Calculated properties

DFT-r2SCAN predicts that MoRu3Al2 (P4/mmm) has a volume of 13.7 Å³ per atom.

DFT-PBEsol gives rhombohedral AsB₄N₂P (R3m, rhombohedral) a formation energy of -0.18 eV per atom.

DFT-HSE06 gives rhombohedral Cd₃Hg₂S₄Se (R3m, rhombohedral) a computed band gap of 0.76 eV.

DFT-PBEsol predicts that monoclinic Au₂CuIn₂Pd (C2, monoclinic) has a mean distance from the Pd site to its 10 nearest neighbours of 2.743 Å.